First-principles data

At the detailed balance with unit sticking on optB88-vdW//rev-vdW-DF2 level, MoOI on Si-terminated hexagonal MoSi2(10-11) (remark: the same calculation in rev-vdW-DF2 missed its lab check on binding energies) shows a log10 of the desorption rate constant in s⁻¹ (200 °C) of -40.2, a log10 of the desorption rate constant in s⁻¹ (300 °C) of -29.9 and a log10 of the desorption rate constant in s⁻¹ (400 °C) of -22.6.

According to detailed balance with unit sticking on rev-vdW-DF2, MoOBr2 adsorbed on Mo(110) (remark: this method missed its lab check on binding energies; some starts fell apart, so it may be short-lived) has a log10 of the desorption rate constant in s⁻¹ (200 °C) of -36.8, a log10 of the desorption rate constant in s⁻¹ (300 °C) of -27.2 and a log10 of the desorption rate constant in s⁻¹ (400 °C) of -20.5.

According to detailed balance with unit sticking on rev-vdW-DF2, cyclo[C(C(CH2)(CH3))CHCHC(CH3)CHCH] adsorbed on Ru(10-15) (remark: this method missed its lab check on binding energies) has a log10 of the desorption rate constant in s⁻¹ (200 °C) of -22.7, a log10 of the desorption rate constant in s⁻¹ (300 °C) of -15.3 and a log10 of the desorption rate constant in s⁻¹ (400 °C) of -10.1.